[HSE06 on r2SCAN+rVV10 geometries] monolayer H-WTe2 on a polar α-In2Se3-type Ga2S3 monolayer, 1×1 on 1×1 cells, the polar layer strained to fit, the polar layer's dipole towards H-WTe2, which lies on its fourfold side (remark: not checked against measurements): calculated band gap = 1.48 eV
[HSE06 on r2SCAN+rVV10 geometries] (Zn, Ge) co-doped layered hexagonal AlN with 12.5% Zn and 12.5% Ge on the cation sites, layers held flat, relaxed lattice parameters and positions (zero stress), one Al36Zn6Ge6N48 SQS, no configurational averaging (remark: this method missed its lab check): calculated band gap (counting any defect levels) = 2.65 eV
[HSE06 on r2SCAN+rVV10 geometries] GaN:Gd (33.3 cat%), layered hexagonal structure with the layers fixed flat, pinned to the wurtzite polymorph's (0001) surface mesh, biaxial in-plane strain of +2%, cation disorder from a single Ga32Gd16N48 SQS (remark: this method missed its lab check; 4f levels left out): calculated band gap (counting any defect levels) = 2.33 eV
[HSE06 on r2SCAN+rVV10 geometries] Gd- and F-doped o-ZrO2 (Pca2₁), Gd on 12.5% of cation sites and F on 6.25% of anion sites, zero external stress, one special quasi-random Zr28Gd4O60F4 cell, domain-wall-free switching with interchange of the spacer and polar layers (remark: 4f levels left out): calculated band gap (at the transition state) = 5.48 eV
[HSE06 on r2SCAN+rVV10 geometries] polar orthorhombic (Pca21) ZrO2 with Sc on 6.25% of the cation sites and V on 6.25% of the cation sites, stress-free, one quasi-random Zr28Sc2V2O64 cell, lowest unconstrained path found for polarization reversal in 32 formula units: calculated band gap (at the transition state) = 3.63 eV
[r2SCAN+rVV10] layered hexagonal (held flat) GaN with Sr on 12.5% of the cation sites and Zr on 12.5% of the cation sites, stress-free, one quasi-random Ga36Sr6Zr6N48 cell (remark: the same calculation in HSE06 missed its lab check): calculated band gap (counting any defect levels) = 1.28 eV
[HSE06 on r2SCAN+rVV10 geometries] zb ZnO with 2.08% anion substitution by S, supercell of Zn48O47S, σij = 0 for all components (remark: this method missed its lab check): calculated band gap (counting any defect levels) = 2.38 eV
[HSE06 hybrid DFT] Y- and F-doped o-Hf0.5Zr0.5O2 (Pca2₁), Y on 12.5% of cation sites and F on 6.25% of anion sites, relaxed lattice parameters and positions (zero stress), one Hf14Zr14Y4O60F4 SQS, no configurational averaging (remark: not checked against measurements): calculated band gap (counting any defect levels) = 5.76 eV
[HSE06 on r2SCAN+rVV10 geometries] Pca2₁ HfO2 with 6.25% La on cation sites, compensated by vacancies on 1.56% of O sites, (111) film, +1% biaxial strain, Hf30La2O63 SQS cell, homogeneous polarization switching via the tetragonal phase: calculated band gap (at the transition state) = 5.01 eV
[HSE06 on r2SCAN+rVV10 geometries] (Zn, Si) co-doped layered hexagonal AlN with 16.7% Zn and 16.7% Si on the cation sites, layers held flat, pinned to the wurtzite polymorph's (0001) surface mesh, biaxial in-plane strain of -1%, cation disorder from a single Al32Zn8Si8N48 SQS (remark: this method missed its lab check): calculated band gap (counting any defect levels) = 3.78 eV
[HSE06 on r2SCAN+rVV10 geometries] Pca2₁ Hf0.5Zr0.5O2 with La on 6.25% and Ta on 6.25% of the cation sites, epitaxially strained to the (001) plane of the polar phase at -2% biaxial strain, in its own lowest-energy orientation, single Hf14Zr14La2Ta2O64 SQS (remark: not checked against measurements): calculated band gap (counting any defect levels) = 5.25 eV
[HSE06 on r2SCAN+rVV10 geometries] wurtzite ZnO with Ca on 8.33% of the cation sites, (0001) film at +2% biaxial strain, one quasi-random Zn44Ca4O48 cell, lowest unconstrained path found for polarization reversal in 48 formula units: calculated band gap (at the transition state) = 2.82 eV